C4Cl3CoO4Si [R3] (uniaxial strain ε = -1.5% along [11-20]) was studied in HSE06+D3, where its theoretical band gap equals 5.42 eV.